Calculated properties

[DFT-HSE06] ordered Ga0.25Al0.75P in P-43m, #215, Fe in an interstitial position (Fe_i), alloy with ordered site occupancies: distance between Fe and its nearest neighbor P in the +2 charge state = 2.36 Å, distance between Fe and its nearest neighbor P in the +1 charge state = 2.37 Å